## ScCo2RuB (P4/mmm, tetragonal)
r2SCAN results
density of states at the Fermi energy: 0.40 per eV per atom

## CaLaAsTe (R3m, rhombohedral)
HSE06 results
computed VBM–CBM gap: 1.26 eV

## HoPt2Si2 (P4/nmm, tetragonal)
r2SCAN results
C_abs/V of a small sphere in water (400–700 nm): 20 μm²/μm³
C_abs/V of a small sphere in water (700–1350 nm): 7.8 μm²/μm³

## SrLaBi (P4/nmm, tetragonal)
r2SCAN+rVV10 results
interband imaginary permittivity ε″ at 3 eV: 17
interband imaginary permittivity ε″ at 5 eV: 6.0

## Ni2PtS4 (Imma, orthorhombic)
HSE06 results
computed VBM–CBM gap: 0.00 eV

## C12H10CrO3S (P21, monoclinic)
r2SCAN+rVV10 results
effective hole mass parallel to b: 16 m0
hole effective mass at 4° from the normal to the ab plane: 18 m0

## LiSrUBr6 (P-31c, trigonal)
r2SCAN+U results
magnetisation μ0M: 0.12 T

## In2GaBi (P4/mmm, tetragonal)
r2SCAN+rVV10 results
ωp: 8.44 eV
rms band velocity at the Fermi level: 12.7 ×10⁵ m/s
ρλ: 9.42 ×10⁻¹⁶ Ω m²
plasma frequency along the direction where it is lowest: 7.47 eV
maximum plasma frequency: 8.89 eV
electrical resistivity times electron mean free path (ρ·λ) for transport along the best axis: 8.39 ×10⁻¹⁶ Ω m²

## MgHf2Al3 (P63/mmc, hexagonal)
r2SCAN results
interband imaginary permittivity ε″ at 3 eV: 17
interband imaginary permittivity ε″ at 5 eV: 10

## SrRhPdSnSb (P4/nmm, tetragonal)
r2SCAN results
zz component of the Sr electric-field-gradient tensor in its principal axis system: 1.65 ×10²¹ V/m²
quadrupole asymmetry parameter for strontium: 0.00
unsigned quadrupole coupling constant (QCC) of Sr: 12.2 MHz
Sr NQR frequency ν_NQR (highest line): 2.03 MHz
zz component of the Rh electric-field-gradient tensor in its principal axis system: -0.32 ×10²¹ V/m²
quadrupole asymmetry parameter for rhodium: 0.00

## Sn8Sb4Te3 (C2/m, monoclinic)
r2SCAN+rVV10 results
number of electrons in occupied 5p states per Sb atom: 3.4
occupied Sb 5p band center relative to the Fermi level: -3.03 eV
number of electrons in occupied 5s states per Te atom: 1.8
occupied Te 5s band center relative to the Fermi level: -11.72 eV
number of electrons in occupied 5p states per Te atom: 4.2
occupied Te 5p band center relative to the Fermi level: -3.35 eV

## LaRh3BAs (Cmcm, orthorhombic)
r2SCAN results
C_abs/V of a small sphere in water (400–700 nm): 13 μm²/μm³
C_abs/V of a small sphere in water (700–1350 nm): 4.9 μm²/μm³

## PrP2 (P21/c, monoclinic)
r2SCAN results
Re(ε) at 633 nm: 15
imaginary permittivity ε″ at 633 nm: 12

## C10H22N4O10 (C2)
r2SCAN+rVV10 results
CBM effective mass: 9.50 m0

## Zr2CoRhAs2 (Pm, monoclinic)
r2SCAN results
CBM effective mass: 2.60 m0

## KNa3Al4Se6 (C2/m, monoclinic)
r2SCAN with spin–orbit coupling results
spin splitting of the valence band: 0.00 meV
coefficient α of the SOC-induced valence-band spin splitting: 0.00 eV Å
conduction-band spin splitting: 0.00 meV
spin-splitting coefficient α for conduction electrons: 0.00 eV Å

## BaZr(BO3)2 (R-3c, rhombohedral)
r2SCAN results
number of electrons in occupied 2p states per O atom: 5.0
barycentre of the filled part of the O 2p band referenced to the valence band edge Ev: -2.68 eV

## ThCoSb (F-43m, cubic)
r2SCAN with spin–orbit coupling results
spin splitting of the valence band: 320 meV
conduction-band spin splitting: 0.00 meV

## LaMgPt4 (F-43m, cubic)
r2SCAN results
La-5d N(EF) per eV per La atom: 0.24
La-4f N(EF) per eV per La atom: 0.073
Pt-5d N(EF) per eV per Pt atom: 0.36

## ScZr3N (P21/c, monoclinic)
r2SCAN results
net spin moment: 0.15 μB per atom

## SrCoGe2 (R-3m, rhombohedral)
r2SCAN results
avg. Bader charge (Sr): 1.33 e
avg. Bader charge (Co): -0.33 e
avg. Bader charge (Ge): -0.50 e

## TlIn2PuCl6 (P21/c, monoclinic)
r2SCAN+U results
avg. Bader charge (Tl): 0.78 e
avg. Bader charge (In): 0.81 e
avg. Bader charge (Pu): 2.06 e
avg. Bader charge (Cl): -0.74 e

## BeMnGa4Se8 (P-4)
HSE06 results
computed VBM–CBM gap: 2.69 eV

## CrPd5Pt2 (Pbam, orthorhombic)
r2SCAN results
mean Bader basin volume V_Bader of Cr: 10.0 Å3
mean Bader basin volume V_Bader of Pd: 14.7 Å3
mean Bader basin volume V_Bader of Pt: 17.5 Å3